With PET-OMAD-S (machine-learned potential), we obtain for MgCdZn4O6 in P3m1 a lowest optical phonon at the zone centre (negative if imaginary) of 37.58 cm⁻¹, a mean lattice thermal conductivity at 300 K of 11.85 W/(m K), a lattice thermal conductivity across the c axis at 300 K of 15.11 W/(m K), a lattice thermal conductivity along the c axis at 300 K of 5.327 W/(m K) and a mean lattice thermal conductivity at 300 K with a single isotope of each element of 12.57 W/(m K).

Calculations on Na2LaBiS4 in No. 10 (+1.5% uniaxial strain along [100]) with PBEsol yield a static dielectric constant of 28.